DFT results

DD-PBE0 gives interstitial oxygen in amorphous InGaZnO₄ (at a site where it rests at charge 0 as a peroxide ion, with O bonded to In at 2.24 Å, In at 2.25 Å, In at 2.30 Å, and O bonded to Ga at 2.09 Å, Ga at 2.32 Å, Fermi level at the conduction band minimum, against ½O2) (remark: a learned potential made the glass; not checked against measurements, and a related check on crystals missed; a single hole may be bound too weakly; one site in one model) a formation energy of the defect in the -1 charge state of -0.25 eV.
r2SCAN+rVV10//rev-vdW-DF2 predicts that CH3NHCH2CH adsorbed on Ni/Si-terminated NiSi(111) (remark: the same calculation in rev-vdW-DF2 missed its lab check) has a formation energy w.r.t. CH₄(g) + NH₃(g) + H₂(g) of 1.43 eV.
rev-vdW-DF2 gives SiClF/CoSi₂(110) with mixed Co/Si termination (remark: this method missed its lab check) a formation energy relative to HF(g), SiH₄(g), HCl(g) and H₂(g) of -2.69 eV.
HISS gives amorphous gallium zinc oxide (5:1 Ga:Zn) with one O replaced by N (on a threefold O site with Ga neighbors at 1.84, 1.92 and 1.96 Å in the pristine host, Fermi energy at the conduction band edge, with respect to ½N₂ and ½O₂) (remark: a learned potential made the glass; not checked against measurements, and a related check on crystals missed; a single hole may be bound too weakly; one site in one model) a formation energy of the defect in the 0 charge state of 4.77 eV.
rev-vdW-DF2 predicts that COOH adsorbed on Si-terminated MnP-type RhSi(011) (axes b < a < c) (remark: this method missed its lab check) has a formation energy w.r.t. H₂O(g) + CH₄(g) + H₂(g) of 1.12 eV.
RPBE//rev-vdW-DF2 predicts that CC(CF₃)O on Rh(111) (remark: the same calculation in rev-vdW-DF2 missed its lab check) has a formation energy relative to CH₄(g), H₂O(g), HF(g) and H₂(g) of 6.85 eV.
DD-PBE0 gives one added water molecule (whole or as two hydroxyls) in amorphous In-Ga-Zn oxide (In:Ga:Zn = 1:3:2) (at a site beside a void where it rests at charge 0 as two hydroxyls, with O bonded to Ga at 1.89 Å, Zn at 2.00 Å, Zn at 2.28 Å, and O bonded to Ga at 1.94 Å, Zn at 1.99 Å, Fermi level at the conduction band minimum, against water vapour) (remark: a learned potential made the glass; not checked against measurements, and a related check on crystals missed; without dispersion; one site in one model) a formation energy of the defect in the 0 charge state of -1.10 eV.
HSE06 gives interstitial H near the interfaces of the HfO₂/SiO₂ stack on Si(110) (2.7 Å into the amorphous SiO2 from interface 3, the second interface of SiO2 with HfO2, bonded to 1 O at charge +1, bonded to 2 Hf at charge -1, Fermi level at the VBM of Si, against H2 molecules) (remark: one site in one model; not checked against measurements) a formation energy, charge state 0 of 2.28 eV.
HSE06 gives one added water molecule (whole or as two hydroxyls) in amorphous Ga-Zn oxide (Ga:Zn = 1:5) (mean over sites beside voids, Fermi level at the conduction band minimum, against water vapour) (remark: a learned potential made the glass; not checked against measurements, and a related check on crystals missed; without dispersion) a formation energy (charge 0, as two hydroxyls) of -1.30 eV and a formation energy (charge 0, as a whole molecule) of -0.56 eV.
RPBE//rev-vdW-DF2 gives Al(acac) adsorbed on Cu(111) (acac: acetylacetonate) (remark: the same calculation in rev-vdW-DF2 missed its lab check) a formation energy ΔE_f with respect to solid aluminum and gaseous CH₄, H₂O and H₂ of 4.71 eV.
rev-vdW-DF2 gives MoO(NH₂)Cl₄* on the Mo/N-terminated β-Mo₂N(001) surface (remark: this method missed its lab check; some starts fell apart, so it may be short-lived) a formation energy with Mo(s), HCl(g), NH₃(g), H₂O(g) and H₂(g) as reference species of -6.33 eV.
optB88-vdW//rev-vdW-DF2 gives W(C₂H₅) on W(110) (remark: the same calculation in rev-vdW-DF2 missed its lab check) a formation energy with W(s), CH₄(g) and H₂(g) as reference states of 1.94 eV.
HSE06 predicts that one N atom replacing one O atom in amorphous In-Ga-Zn oxide (In:Ga:Zn atomic ratio 2:1:1) (O site, original bond lengths 1.94 Å (Zn) and 2.12, 2.14, 2.19 Å (In), Fermi energy at the CBM, relative to ½N₂ and ½O₂) (remark: a learned potential made the glass; not checked against measurements, and a related check on crystals missed; one site in one model) has a formation energy of the defect in the +1 charge state of 5.69 eV and a formation energy of the defect in the -1 charge state of 3.94 eV.
optB88-vdW//rev-vdW-DF2 predicts that CH₃C(O)CC(CH₃)O* on mixed Ru/Si-terminated RuSi(110) (CsCl structure) (remark: the same calculation in rev-vdW-DF2 missed its lab check) has a formation energy w.r.t. CH₄(g) + H₂O(g) + H₂(g) of 4.35 eV.
HSE06 predicts that vacant O site in amorphous In–Ga oxide (In:Ga = 1:5) (mean over 14 sites with 3 Ga around the O site, Fermi level at the conduction band minimum, against ½O2) (remark: a learned potential made the glass; not checked against measurements) has a formation energy of the defect in the +2 charge state of 4.14 eV.
optB88-vdW//rev-vdW-DF2 predicts that SiH₃(ads) on Ir(111) with an initial acetylacetonate coverage of 3.1 per nm² (1.61 nm² cell, acac: acetylacetonate) (remark: the same calculation in rev-vdW-DF2 missed its lab check on clean surfaces; a bond is so stretched that an adsorbate may be little more than its pieces; the layer rearranges into a higher form than its reference, and a lower one may exist; the layer has a lower arrangement that the search missed; the search may have missed a lower arrangement of the layer) has a formation energy relative to SiH₄(g) and H₂(g) of -1.30 eV.